Simulation summary

Crystal; System; Functional; Remark; Result
CH3CH2CH2CH3 adsorbed on the W(110) surface; -; rev-vdW-DF2; this method missed its lab check; "adsorbate binding energy (negative = attractive) -0.48 eV; formation energy referenced to gas-phase CH4 and H2 1.47 eV"
AlBr3 adsorbed on hydroxylated α-Al2O3(0001) with 15.3 × 10¹⁴ bridging OH per cm²; coverage 0.73 per nm², intact; rev-vdW-DF2//r2SCAN+rVV10; "not checked against measurements; counts from the monomer, though the vapour can be largely dimers"; electronic adsorption energy ΔE_ads, exothermic negative -2.70 eV
CH2/anatase TiO2(101) adsorption system with a bare substrate; coverage 0.86 per nm², intact; ωB97M-V//r2SCAN+rVV10; not checked against measurements; electronic adsorption energy ΔE_ads, exothermic negative -3.17 eV
ClF3 adsorbed on amorphous Si3N4 with 4.3 NH2 and 4.3 NH per nm²; coverage 0.86 per nm², intact; r2SCAN+rVV10; "not checked against measurements; one small patch, and a learned potential made the glass; the surface is metastable, as it has a lower form; at best metastable, as a reacted form is lower in r2SCAN+rVV10"; electronic adsorption energy ΔE_ads, exothermic negative -1.53 eV
AlCl3 on an a-SiO2 surface with an OH density of 4.1 nm⁻²; coverage 0.69 per nm², intact; rev-vdW-DF2//r2SCAN+rVV10; "the same calculation in r2SCAN+rVV10 missed its lab check; one small patch, and a learned potential made the glass; counts from the monomer, though the vapour can be largely dimers; the surface is metastable, as it has a lower form"; electronic adsorption energy ΔE_ads, exothermic negative -1.65 eV
HNMe2 adsorbed on Mo(110), with half a layer of O in threefold hollows (2×1); coverage 0.89 per nm², intact; rev-vdW-DF2; not checked against measurements; electronic adsorption energy ΔE_ads, exothermic negative -1.28 eV
AlMe2Cl adsorbed on Si0.5Ge0.5(100)-(2×1), with one Cl on each dimer atom; coverage 0.82 per nm², intact; rev-vdW-DF2//r2SCAN+rVV10; "not checked against measurements; one random arrangement of the alloy; counts from the monomer, though the vapour can be largely dimers; at best metastable, as a reacted form is lower in r2SCAN+rVV10"; electronic adsorption energy ΔE_ads, exothermic negative -0.47 eV
H2S adsorbed on Br-terminated Si(100)-(2×1) with one Br per dimer atom; coverage 0.85 per nm², intact; RPA+rSE@PBEsol//r2SCAN+rVV10; not checked against measurements; electronic adsorption energy ΔE_ads, exothermic negative -0.19 eV
atomic O adsorbed on fluorinated bixbyite Y2O3(111), with 9.3 F per nm²; coverage 0.52 per nm²; ωB97M-V//r2SCAN+rVV10; "not checked against measurements; one of several forms of this termination"; "electronic adsorption energy ΔE_ads, exothermic negative -2.36 eV; adsorption energy relative to ½ O2 0.31 eV"
CH3CN adsorbed on the Ni(111) surface; -; RPBE//rev-vdW-DF2; the same calculation in rev-vdW-DF2 missed its lab check; "adsorbate binding energy (negative = attractive) -0.54 eV; formation energy E_f with respect to gaseous CH4, NH3 and H2 2.95 eV"
CH4 adsorbed on (110)-oriented, Al/Ni-terminated NiAl after prior adsorption of 8.5 CH3 per nm²; 0.94 nm² cell; optB88-vdW//rev-vdW-DF2; the same calculation in rev-vdW-DF2 missed its lab check on clean surfaces; "adsorbate binding energy (negative = attractive) -0.18 eV; ΔΔE_ads vs. clean surface (positive = weaker binding) -0.04 eV"
HCHO adsorbed on bare NiSi(010), in the setting Pnma, whose b is the shortest axis; coverage 0.89 per nm², intact; vdW-DF2; "not checked against measurements; the thin slab distorts; the surface is metastable, as it has a lower form"; electronic adsorption energy ΔE_ads, exothermic negative -1.96 eV